## BaVF₄ in Cmc2₁
DFT (r2SCAN) results
cell volume per atom: 15.4 A^3/atom